First-principles data

## an isolated pair of neutral Ti and Cr atoms, lowest electronic state found, relative to the separate atoms
scalar-relativistic ωB97M-V results
remark: not checked against measurements
pair potential V(r) at r = 1.8 Å: 0.332 eV

## gaseous BFI⁻, singlet, anion of: fluoroiodoboron
ωB97X-D3(BJ) results
Hirshfeld partial charge on boron: -0.14 e
Hirshfeld partial charge on fluorine: -0.16 e
Hirshfeld partial charge on iodine: -0.70 e